Q: What does PBEsol ΔSCF on r2SCAN+rVV10 geometries give for a C atom (in C12H15Ru; bonded to H, 2 C and Ru; one of 7 alike) of reacted (benzene)(1,3-cyclohexadiene)ruthenium (turned into C12H15Ru (with H from the slab, on Si)) on (2×1)-reconstructed Si₀.₅Ge₀.₅(100) with each dimer atom capped by a single H (θ = 0.82 nm⁻²) (remark: its lab check passed, but had no case like this; one random arrangement of the alloy; other products may be lower)?
A: The binding energy Eb of the carbon 1s level with respect to the vacuum level of the surface without adsorbates (calibrated to one measured line) is 289.39 eV.

Q: What does PBEsol ΔSCF on r2SCAN+rVV10 geometries give for a C atom (in CO; bonded to O, and to Ru of the surface) of reacted COS (split into CO (on Ru) and S (on Ru)) on Ru(0001) surface with a 1/4 ML p(2×2) oxygen adlayer in hcp hollow sites (θ = 0.99 nm⁻²) (remark: its lab check passed, but had no case like this; other products may be lower)?
A: The C 1s binding energy (referenced to the Fermi level, calibrated to one measured line) is 285.65 eV.